Calculations on TaTeSe (space group No. 11) with r2SCAN+rVV10 yield a layer thickness between outermost atomic planes of 3.65 Å, an interlayer spacing in the crystal of 6.71 Å and a shortest interatomic distance between layers of 3.79 Å.
Calculations on Ba2NiPt (space group No. 160) with r2SCAN+rVV10 yield a layer thickness between outermost atomic planes of 4.09 Å, a lattice strain on going from bulk to free-standing monolayer of 0.3 %, an interlayer spacing in the crystal of 8.43 Å and a shortest interatomic distance between layers of 4.97 Å.
Calculations on GaS (space group No. 194) with r2SCAN+rVV10 yield a layer thickness between outermost atomic planes of 4.58 Å, a lattice strain on going from bulk to free-standing monolayer of 0.0 %, an interlayer spacing in the crystal of 7.78 Å and a shortest interatomic distance between layers of 3.81 Å.
Calculations on BaGa2Br6 (space group R3) with r2SCAN+rVV10 yield a layer thickness between outermost atomic planes of 4.22 Å, a lattice strain on going from bulk to free-standing monolayer of 0.4 %, an interlayer spacing in the crystal of 7.39 Å and a shortest interatomic distance between layers of 3.93 Å.
Calculations on AuSbSe (space group No. 7) with r2SCAN+rVV10 yield a layer thickness between outermost atomic planes of 1.86 Å, an interlayer spacing in the crystal of 4.18 Å and a shortest interatomic distance between layers of 3.32 Å.
With r2SCAN+U+rVV10, we obtain for MoO2 (space group No. 160) a layer thickness between outermost atomic planes of 2.43 Å, a lattice strain on going from bulk to free-standing monolayer of 0.0 %, an interlayer spacing in the crystal of 4.92 Å and a shortest interatomic distance between layers of 2.98 Å.
With r2SCAN+rVV10, we obtain for ZnS2O6Cl2 (space group No. 147) a layer thickness between outermost atomic planes of 7.23 Å, a lattice strain on going from bulk to free-standing monolayer of 0.2 %, an interlayer spacing in the crystal of 9.57 Å and a shortest interatomic distance between layers of 3.66 Å.
With r2SCAN+rVV10, we obtain for CaPu3Br8 (space group No. 166) a layer thickness between outermost atomic planes of 3.36 Å, a lattice strain on going from bulk to free-standing monolayer of -1.1 %, an interlayer spacing in the crystal of 6.16 Å and a shortest interatomic distance between layers of 3.83 Å.
Calculations on CdMn2Br6 (space group No. 12) with r2SCAN+U+rVV10 yield a layer thickness between outermost atomic planes of 3.12 Å, a lattice strain on going from bulk to free-standing monolayer of 0.0 %, an interlayer spacing in the crystal of 6.28 Å and a shortest interatomic distance between layers of 3.82 Å.
Calculations on Sn2SbTe (space group No. 160) with r2SCAN+rVV10 yield a layer thickness between outermost atomic planes of 5.50 Å, a lattice strain on going from bulk to free-standing monolayer of -1.6 %, an interlayer spacing in the crystal of 7.97 Å and a shortest interatomic distance between layers of 3.56 Å.
Calculations on SrCaRhSi (space group No. 160) with r2SCAN+rVV10 yield a layer thickness between outermost atomic planes of 3.83 Å, a lattice strain on going from bulk to free-standing monolayer of 2.0 %, an interlayer spacing in the crystal of 7.96 Å and a shortest interatomic distance between layers of 4.52 Å.
Calculations on C16H12CoN8 (space group P-1) with r2SCAN+rVV10 yield a layer thickness between outermost atomic planes of 4.90 Å, an interlayer spacing in the crystal of 5.95 Å and a shortest interatomic distance between layers of 2.16 Å.
Calculations on Pb4Bi2S7 (space group No. 166) with r2SCAN+rVV10 yield a layer thickness between outermost atomic planes of 20.43 Å, a lattice strain on going from bulk to free-standing monolayer of -0.2 %, an interlayer spacing in the crystal of 23.09 Å and a shortest interatomic distance between layers of 3.60 Å.
With r2SCAN+rVV10, we obtain for LaHBr2 (space group P63/mmc) a layer thickness between outermost atomic planes of 3.91 Å, a lattice strain on going from bulk to free-standing monolayer of 0.0 %, an interlayer spacing in the crystal of 6.98 Å and a shortest interatomic distance between layers of 3.88 Å.
Calculations on LaI2Br (space group No. 63) with r2SCAN+rVV10 yield a layer thickness between outermost atomic planes of 4.19 Å, an interlayer spacing in the crystal of 6.85 Å and a shortest interatomic distance between layers of 4.01 Å.
Calculations on Sn2SeS (space group Pmc21) with r2SCAN+rVV10 yield a layer thickness between outermost atomic planes of 2.95 Å, an interlayer spacing in the crystal of 5.67 Å and a shortest interatomic distance between layers of 3.34 Å.
With r2SCAN+rVV10, we obtain for C16H12CoN2O6 (space group No. 14) a layer thickness between outermost atomic planes of 16.09 Å, an interlayer spacing in the crystal of 15.13 Å and a shortest interatomic distance between layers of 2.47 Å.
With r2SCAN+rVV10, we obtain for Cd(H2PO2)2 (space group No. 15) a layer thickness between outermost atomic planes of 6.48 Å, an interlayer spacing in the crystal of 7.36 Å and a shortest interatomic distance between layers of 2.35 Å.
With r2SCAN+rVV10, we obtain for C6H4Cl2N2NiS (space group No. 51) a layer thickness between outermost atomic planes of 10.71 Å, a lattice strain on going from bulk to free-standing monolayer of 0.0 %, an interlayer spacing in the crystal of 8.71 Å and a shortest interatomic distance between layers of 2.55 Å.
Calculations on AlHBr4 (space group C2/c) with r2SCAN+rVV10 yield a layer thickness between outermost atomic planes of 5.44 Å, an interlayer spacing in the crystal of 8.90 Å and a shortest interatomic distance between layers of 3.77 Å.
Calculations on Zr(SeO3)2 (space group No. 164) with r2SCAN+rVV10 yield a layer thickness between outermost atomic planes of 3.87 Å, a lattice strain on going from bulk to free-standing monolayer of -0.4 %, an interlayer spacing in the crystal of 5.24 Å and a shortest interatomic distance between layers of 3.33 Å.
Calculations on CoSBr (space group No. 59) with r2SCAN+rVV10 yield a layer thickness between outermost atomic planes of 5.37 Å, an interlayer spacing in the crystal of 7.90 Å and a shortest interatomic distance between layers of 3.77 Å.
With r2SCAN+rVV10, we obtain for LaSbOSe2 (space group No. 129) a layer thickness between outermost atomic planes of 11.30 Å, a lattice strain on going from bulk to free-standing monolayer of -0.2 %, an interlayer spacing in the crystal of 14.41 Å and a shortest interatomic distance between layers of 3.48 Å.
With r2SCAN+rVV10, we obtain for OsOCl2 (space group No. 71) a layer thickness between outermost atomic planes of 3.19 Å, an interlayer spacing in the crystal of 5.50 Å and a shortest interatomic distance between layers of 3.48 Å.